Q: What does optB88-vdW//rev-vdW-DF2 give for SiH2OCH(CH3)2(ads) → SiHOCH(CH3)2(ads) + H(ads) on Ti5Si3(0001) with mixed Si/Ti termination (remark: the same calculation in rev-vdW-DF2 missed its lab check; the program warned about an electronic state; the barrier may be too low, as DFT didn't follow the whole path)?
A: The activation energy from the adsorbed reactant is 0.75 eV.